{"formula": "intermetallic Mn2PdPt9", "sg": "P4/mmm, #123", "xc": "r2SCAN", "resistivity times mean free path along worst axis [×10⁻¹⁶ Ω m²]": 15.8}
{"formula": "Mn2Ni3Ge (manganese nickel germanide)", "sg": "R-3m, #166", "xc": "r2SCAN", "energy of formation [eV/atom]": -0.30}
{"formula": "intermetallic Sc4Mg3Bi", "sg": "C2/m, #12", "xc": "r2SCAN", "mean Bader charge (Sc) [e]": 0.77, "mean Bader charge (Mg) [e]": -0.33, "mean Bader charge (Bi) [e]": -2.12}
{"formula": "intermetallic LiAgAl", "sg": "P3m1, #156", "xc": "r2SCAN", "states at the Fermi level [per eV per atom]": 0.21}
{"formula": "CaYPt2Ga2", "sg": "P-3m1", "xc": "r2SCAN", "electrons per atom (filled shells, Y 4d)": 2.0, "band centre from the Fermi level (filled shells, Y 4d) [eV]": -2.98, "electrons per atom (filled shells, Pt 5d)": 9.1, "band centre from the Fermi level (filled shells, Pt 5d) [eV]": -3.37, "electrons per atom (filled shells, Ga 4s)": 1.3, "band centre from the Fermi level (filled shells, Ga 4s) [eV]": -6.58}
{"formula": "C8H12B2N4O5", "sg": "P21212, #18", "xc": "r2SCAN+rVV10", "energy of formation [eV/atom]": -0.56}
{"formula": "BaNb2F12", "sg": "P1", "xc": "r2SCAN", "bulk over shear modulus": 2.54, "longitudinal sound speed [km/s]": 2.82, "transverse sound speed [km/s]": 1.43, "mean sound speed [km/s]": 1.60, "Debye temperature [K]": 188, "minimum lattice thermal conductivity [W/(m K)]": 0.49}
{"formula": "intermetallic TiVNi", "sg": "P4/nmm, #129", "xc": "r2SCAN", "resistivity times mean free path along worst axis [×10⁻¹⁶ Ω m²]": 16.7}